Simulation summary

the gas-phase dissociation SnMe3(tBu) → SnMe3 + tBu
functional: PBE0-D3(BJ)//ωB97X-D3(BJ)
remark: not checked against measurements
bond dissociation energy at 0 K: 2.41 eV

dissociation of CH2F into CHF and H in the gas phase
functional: CCSD(T)//ωB97X-D3(BJ)
remark: not checked against measurements
bond dissociation energy at 0 K: 3.99 eV

gas-phase dissociation CNMe → CN + CH3, parent molecule: methyl isocyanide
functional: B2GP-PLYP-D3(BJ)//ωB97X-D3(BJ)
remark: not checked against measurements
bond dissociation energy at 0 K: 4.31 eV

removal of OH from gaseous Ge(OH)2 to leave Ge(OH)
functional: B2GP-PLYP-D3(BJ)//ωB97X-D3(BJ)
remark: not checked against measurements
bond dissociation energy at 0 K: 4.53 eV

the gas-phase dissociation WOF2 → WOF + F
functional: B2GP-PLYP-D3(BJ)//ωB97X-D3(BJ)
remark: not checked against measurements
bond dissociation energy at 0 K: 6.20 eV

gas-phase dissociation AlMe2(SH) → AlMe(SH) + CH3
functional: B2GP-PLYP-D3(BJ)//ωB97X-D3(BJ)
remark: not checked against measurements
bond dissociation energy at 0 K: 3.43 eV

gas-phase dissociation GeEtCl3 → GeCl3 + C2H5
functional: r²SCAN-D4//ωB97X-D3(BJ)
remark: not checked against measurements
bond dissociation energy at 0 K: 2.93 eV

gas-phase dissociation c-C4F8O → C4F7O (SMILES F[C]1OC(F)(F)C(F)(F)C1(F)F) + F, parent molecule: octafluorotetrahydrofuran
functional: r²SCAN-D4//ωB97X-D3(BJ)
remark: not checked against measurements
bond dissociation energy at 0 K: 5.04 eV

dissociation of OsO2F2 into OsO2F and F in the gas phase
functional: CCSD(T)//ωB97X-D3(BJ)
remark: not checked against measurements; some of this molecule's thresholds have a large triples correction
bond dissociation energy at 0 K: 3.35 eV

gas-phase dissociation SiMe(NEt2) → Si(NEt2) + CH3
functional: ωB97M-V//ωB97X-D3(BJ)
remark: not checked against measurements
bond dissociation energy at 0 K: 3.16 eV

removal of H2O from gaseous GaCl2(OH2) to leave GaCl2
functional: B2GP-PLYP-D3(BJ)//ωB97X-D3(BJ)
remark: not checked against measurements
bond dissociation energy at 0 K: 0.57 eV

dissociation of SiHClBrI into SiClBrI and H in the gas phase
functional: CCSD(T)//ωB97X-D3(BJ)
remark: not checked against measurements
bond dissociation energy at 0 K: 3.74 eV